Simulation summary

TaIr₂Cu (No. 123), neutral Cu vacancy, supercell size: 32 atoms by r2SCAN meta-GGA → density of states within about 0.4 eV of the Fermi level 0.274 states/eV per atom
CuBiSeTe (R-3m) by rev-vdW-DF2 → volume 27.0 Å³/atom
KScS₂ (No. 166), (11-20) face, thickness t = 9.5 Å by r2SCAN meta-GGA → computed smallest direct gap 1.970 eV
ordered Sr₂.₅Ca₀.₅Sn₅ (No. 38) by r2SCAN meta-GGA → energy of formation -0.62 eV/atom
PtPdAl (No. 62), substitutional Hg on the Al site, 1 out of 8 by r2SCAN meta-GGA → density of states within about 0.4 eV of the Fermi level 0.331 states/eV per atom
TiPdSi (No. 189), (10-10) face, thickness t = 3.7 Å by PET-MAD-S 1.6 (machine-learned potential) → surface energy 2.18 J/m2
ilmenite-type zinc metagermanate (No. 148), substitutional Te on the Zn site, 1 out of 8 by DD-RSH-CAM (remark: doubtful) → computed widest gap near the Fermi level 2.648 eV
A15 Nb₃Pt, substitutional Y on the Nb site, 1 out of 24 by r2SCAN meta-GGA → lattice constant a 5.195 Å, mean distance from the doped site to its 14 nearest neighbours 3.073 Å, change in volume per atom 1.414 %
BaSr₂Mg (No. 12), substitutional Cd on the Mg site, 1 out of 8 by SCAN+rVV10 → density of states within about 0.4 eV of the Fermi level 1.075 states/eV per atom
Nb3Mn5Co3Al (P3m1), neutral Mn vacancy (next to 3 Co, 3 Mn and 6 Nb), 36-atom cell, from the pure elements by r2SCAN meta-GGA (remark: doubtful: the cells may be in different spin or electronic states, so their differences needn't come from the stated change) → defect formation energy -0.65 eV
Sr₂SbSnP (No. 11) by HSE06 hybrid DFT → energy of formation -0.87 eV/atom
sodium hexafluorostannate (No. 162) by HISS → computed widest gap near the Fermi level 9.173 eV, computed gap between filled and empty levels 9.173 eV